Formula & Symmetry & System & Functional & Remark & Result \\
\hline
otherwise H-passivated Si(110) surface & - & reaction Ga(CH3)3(g) → Ga(CH3)2* + CH3* (dissociative adsorption) at two top atoms that surface each other across a trough (bare Si and bare Si), in-plane supercell area 1.25 nm² & r²SCAN+rVV10 & this method missed its lab check on barriers; no saddle was found; the barrier from the intact adsorbed state is unknown & reaction barrier referenced to the starting point of the path 0.00 eV \\
cubic Y2O3 & Ia-3 & N replacing O complexed with Ge replacing Y, charge +4, C1 symmetry, local vibrational mode: the 2nd highest of 4 found about its light atoms, an asymmetric O-N-O stretch & DFT-r2SCAN & its lab check passed, but had no case like this & harmonic vibrational frequency 699 cm-1; localised-mode wavenumber in the harmonic approximation for ¹⁵N rather than ¹⁴N on the defect's N site 694 cm-1; harmonic wavenumber ν̃ with a nearby oxygen-16 atom replaced by oxygen-18 693 cm-1 \\
α-cristobalite SiO2(101) slab with single (Q3) silanols at a coverage of 4.9 nm⁻² & - & C atom (in C5H14InO; bonded to H, O and 2 C) of reacted InMe2(OiPr) (turned into C5H14InO (with H from the slab, on O)), adsorbed at a surface density of 0.61 × 10¹⁴ per cm² & r²SCAN on r²SCAN+rVV10 geometries & other products may be lower & Q_Bader of C (ground state) 0.43 e; Bader charge of C with the core hole (hole charge included) -0.58 e; increase in the adsorbate's Bader electron population with the core hole (an overestimate of the charge transfer) 0.08 \\
Al2O3(0001) (α phase, clean surface) & - & C atom (bonded to 3 H and C; 2.5 Å above the adsorbate-free surface's top heavy atom; one of 2 alike) of intact adsorbed AlEt3, adsorbed at a surface density of 0.73 × 10¹⁴ per cm² & r²SCAN ΔSCF on r²SCAN+rVV10 geometries & its lab check passed, but had no case like this; at best metastable, as a reacted form is lower & C 1s core ionization energy (relative to the vacuum level of the surface with no adsorbate, calibrated using one experimental peak) 290.15 eV \\
bare C54 TiSi2(001) surface & - & reaction HfCl4 → HfCl4* (between the inhibitors) at a full inhibitor layer of bis(dimethylamino)dimethylsilane (bound by SiMe2(NMe2)2 → SiC4H12N* + C2H6N*; 1.3 per nm²), in-plane cell area 1.57 nm² & optB88-vdW//r²SCAN+rVV10 & not checked against measurements; the slab has a lower form & final-state energy with products adsorbed, relative to reactants at infinite separation -2.70 eV \\
gaseous Rh(Me-amd)(C2H4)2 & - & Me-amd: N,N'-dimethylacetamidinato & PBE0-D3(BJ) & - & Rh-N bond distance, center to ligand 2.068 Å; shortest Rh-C distance, centre to ligand 2.105 Å; longest Rh–C distance from central atom to ligand 2.109 Å; intrinsic atomic orbital (IAO) charge of the central Rh atom 0.65 e; QTAIM atomic charge q(Rh) at the central atom 0.64 e \\
EtOH adsorbed on amorphous Si2N2O with 1.7 NH2, 3.4 OH and 3.4 NH per nm² & - & adsorbed without dissociation, 0.85/nm² & rev-vdW-DF2//r²SCAN+rVV10 & not checked against measurements; one small patch, and a learned potential made the glass; the surface is metastable, as it has a lower form & adsorbate binding energy Eb (more negative = stronger binding) -0.91 eV \\
Ru & P63/mmc & S_Ru at the (10-12) CTB & PBEsol on r²SCAN geometries & not checked against measurements; the reference site may not be converged; a lower structure may be missing & segregation energy at the smaller site in the fault plane (negative = bound) -1.550 eV \\